Computed values

We ran DFT (PBEsol) on AuMg₃ [P6₃/mmc, #194] and found that its average DOS within approximately ±0.2 eV of the Fermi level is 0.311 states/eV per atom.
We ran rVV10 on bismuth on the tellurium site in Hf₂S₂SeTe [P3m1, #156] (substitution level 1/4) (remark: doubtful) and found that its average DOS within approximately ±0.4 eV of the Fermi level is 0.269 states/eV per atom.
When a (112̄0) slab of FeNi [P6̄m2, #187] (t_film = 7.4 Å) is calculated with optB88-vdW, the theoretical E_g is 0.00 eV.
We ran DFT-LDA on a 2D slab of MoWS₃Te (remark: doubtful) and found that its ionization potential (IP) is 6.11 eV.